formula & space group & system & functional & remark & result \\
\hline
Y$_{3}$Ir$_{7}$B$_{2}$ & C2/m & - & HSE & - & electronic DOS in a window of about ±0.4 eV centered on the Fermi energy 0.584 states/eV per atom \\
ScZrRh2 & P4/mmm & Hf substituting for Sc, 1 in 8 & HSE & - & electronic DOS in a window of about ±0.4 eV centered on the Fermi energy 0.577 states/eV per atom \\
TaSi$_{2}$ & P3$_{2}$12 & Cr$_{\mathrm{Si}}$ center, 1 in 18 & mBEEF & - & electronic DOS in a window of about ±0.4 eV centered on the Fermi energy 0.327 states/eV per atom; spin polarization near the Fermi level 6.77 %; net spin magnetization integrated over the cell 3.415 Bohr magnetons; largest on-site spin moment 3.152 Bohr magnetons \\
Sr3MgAl8 & R3m & - & HSE & - & electronic DOS in a window of about ±0.4 eV centered on the Fermi energy 0.471 states/eV per atom \\
SrCaSi4 & P-3m1 & Sc substituting for Ca, 1 in 4 & r2SCAN-L & - & electronic DOS in a window of about ±0.4 eV centered on the Fermi energy 0.226 states/eV per atom \\
Y2AgZn4Al3 & P-4m2 & - & optB88-vdW & doubtful & electronic DOS in a window of about ±0.4 eV centered on the Fermi energy 0.397 states/eV per atom \\
Ta$_{8}$W & I4/mmm & H$_{\mathrm{i}}^{×}$ center, 27-atom cell & HSE & - & electronic DOS in a window of about ±0.4 eV centered on the Fermi energy 0.906 states/eV per atom \\
rocksalt InP & - & Cl$_{\mathrm{P}}$ center, 1 in 16 & HSE & - & electronic DOS in a window of about ±0.4 eV centered on the Fermi energy 0.294 states/eV per atom \\
YSc$_{2}$PtGa$_{3}$Ge$_{2}$ & Amm2 & V$_{\mathrm{Ge}}^{×}$ center, 36-atom cell & GGA-PBEsol & - & electronic DOS in a window of about ±0.4 eV centered on the Fermi energy 0.421 states/eV per atom \\
Sc$_{3}$Ru$_{2}$Au & P4/mmm & Au$_{\mathrm{Ru}}^{×}$ center, 24-atom cell & HSE12s & - & electronic DOS in a window of about ±0.4 eV centered on the Fermi energy 0.378 states/eV per atom \\
TaWC & P$\bar{3}$m1 & V$_{\mathrm{C}}^{×}$ center (next to 6 Ta), 48-atom cell & r2SCAN+SOC & - & electronic DOS in a window of about ±0.4 eV centered on the Fermi energy 0.399 states/eV per atom \\
Pd$_{3}$In$_{2}$S$_{2}$ & R$\bar{3}$m & O$_{\mathrm{i}}^{×}$ center, 28-atom cell & MS-B86bl & - & electronic DOS in a window of about ±0.4 eV centered on the Fermi energy 0.380 states/eV per atom \\
Ba$_{5}$InAl$_{5}$ & P$\bar{6}$m2 & - & HISS & - & electronic DOS in a window of about ±0.4 eV centered on the Fermi energy 0.542 states/eV per atom \\
Ca2IrCuN & P4/mmm & neutral B interstitial, 30-atom cell & HSE & - & electronic DOS in a window of about ±0.4 eV centered on the Fermi energy 0.264 states/eV per atom \\
MnFeRh4Al2 & P4/mmm & Ag substituting for Rh, 1 in 16 & SCAN+rVV10 & - & electronic DOS in a window of about ±0.4 eV centered on the Fermi energy 0.272 states/eV per atom; spin polarization near the Fermi level -6.21 %; net spin magnetization integrated over the cell 35.68 Bohr magnetons; largest on-site spin moment 3.934 Bohr magnetons \\
AuAl & Pnma & Fe$_{\mathrm{Au}}$ center, 25% Fe & AM05 & - & electronic DOS in a window of about ±0.4 eV centered on the Fermi energy 0.470 states/eV per atom; spin polarization near the Fermi level -44.99 %; net spin magnetization integrated over the cell 1.5 Bohr magnetons; largest on-site spin moment 1.740 Bohr magnetons \\